DFT results

cubic CuNi7 in #225
functional: DFT (r2SCAN)
450 nm reflectance: 67 %
550 nm reflectance: 66 %
633 nm reflectance: 68 %
650 nm reflectance: 68 %

SrNiRuB2 in I-4m2
functional: DFT (r2SCAN)
450 nm reflectance: 38 %
550 nm reflectance: 43 %
633 nm reflectance: 47 %
650 nm reflectance: 47 %

tetragonal BiPt2Ca5 in #140
functional: DFT (r2SCAN)
450 nm reflectance: 41 %
550 nm reflectance: 34 %
633 nm reflectance: 38 %
650 nm reflectance: 37 %

rhombohedral Zn2IrMg4 in #166
functional: DFT (r2SCAN)
450 nm reflectance: 60 %
550 nm reflectance: 64 %
633 nm reflectance: 65 %
650 nm reflectance: 64 %

tetragonal SnAu2Ag2 in #127
functional: DFT (r2SCAN)
450 nm reflectance: 70 %
550 nm reflectance: 75 %
633 nm reflectance: 79 %
650 nm reflectance: 80 %

ZrPd5P in P4/mmm
functional: DFT (r2SCAN)
450 nm reflectance: 50 %
550 nm reflectance: 60 %
633 nm reflectance: 57 %
650 nm reflectance: 57 %

cubic PdMo3N in #221
functional: DFT (r2SCAN)
450 nm reflectance: 65 %
550 nm reflectance: 60 %
633 nm reflectance: 56 %
650 nm reflectance: 57 %

rhombohedral Pt4Ir in #166
functional: DFT (r2SCAN)
450 nm reflectance: 74 %
550 nm reflectance: 77 %
633 nm reflectance: 79 %
650 nm reflectance: 79 %

monoclinic RhPtSe4 in #12
functional: r2SCAN+rVV10
450 nm reflectance: 53 %
550 nm reflectance: 49 %
633 nm reflectance: 48 %
650 nm reflectance: 48 %

orthorhombic Ni2Zr3Sc in #26
functional: DFT (r2SCAN)
450 nm reflectance: 49 %
550 nm reflectance: 52 %
633 nm reflectance: 56 %
650 nm reflectance: 56 %

cubic ZnAuYLa in #216
functional: DFT (r2SCAN)
450 nm reflectance: 54 %
550 nm reflectance: 47 %
633 nm reflectance: 52 %
650 nm reflectance: 52 %

orthorhombic Nb3Zr in #63
functional: DFT (r2SCAN)
450 nm reflectance: 52 %
550 nm reflectance: 53 %
633 nm reflectance: 62 %
650 nm reflectance: 64 %

PdCuAu in Cmcm
functional: DFT (r2SCAN)
450 nm reflectance: 57 %
550 nm reflectance: 59 %
633 nm reflectance: 62 %
650 nm reflectance: 62 %

PtB in P-1
functional: DFT (r2SCAN)
450 nm reflectance: 43 %
550 nm reflectance: 45 %
633 nm reflectance: 45 %
650 nm reflectance: 44 %

monoclinic Zn8PtPd2 in #12
functional: DFT (r2SCAN)
450 nm reflectance: 43 %
550 nm reflectance: 61 %
633 nm reflectance: 66 %
650 nm reflectance: 66 %

hexagonal Pt9Sc5Si7 in #174
functional: DFT (r2SCAN)
450 nm reflectance: 49 %
550 nm reflectance: 51 %
633 nm reflectance: 52 %
650 nm reflectance: 52 %

ScZr2As2 in P4/mbm
functional: DFT (r2SCAN)
450 nm reflectance: 43 %
550 nm reflectance: 46 %
633 nm reflectance: 47 %
650 nm reflectance: 47 %

Zr2PdPt in Amm2
functional: DFT (r2SCAN)
450 nm reflectance: 46 %
550 nm reflectance: 50 %
633 nm reflectance: 55 %
650 nm reflectance: 55 %

Ti4Rh15Sn in P4/mmm
functional: DFT (r2SCAN)
450 nm reflectance: 69 %
550 nm reflectance: 64 %
633 nm reflectance: 66 %
650 nm reflectance: 66 %

DyRh3Si2 in P6/mmm
functional: DFT (r2SCAN)
450 nm reflectance: 42 %
550 nm reflectance: 66 %
633 nm reflectance: 62 %
650 nm reflectance: 62 %

hexagonal Ho5Ge3C in #193
functional: DFT (r2SCAN)
450 nm reflectance: 43 %
550 nm reflectance: 43 %
633 nm reflectance: 40 %
650 nm reflectance: 40 %

Ca2Zn3Ga5 in Ibam
functional: DFT (r2SCAN)
450 nm reflectance: 56 %
550 nm reflectance: 59 %
633 nm reflectance: 60 %
650 nm reflectance: 60 %

LaPt2SbAs in P4/nmm
functional: DFT (r2SCAN)
450 nm reflectance: 48 %
550 nm reflectance: 47 %
633 nm reflectance: 46 %
650 nm reflectance: 47 %

Ca3Pt4Sn4 in I-43m
functional: DFT (r2SCAN)
450 nm reflectance: 49 %
550 nm reflectance: 50 %
633 nm reflectance: 52 %
650 nm reflectance: 52 %